Simulation summary

I-42d AgInTe2(110) on Fm-3m SnTe(110) by r2SCAN+rVV10 -> work of separation W_sep 0.61 J/m2, minimum interfacial distance 2.84 angstrom, interface dipole 0.10 eV